lithium niobium oxide LiNbO2 (R3m, #160) / DD-r2SCANH with spin-orbit coupling / calculated bandgap energy 2.5 eV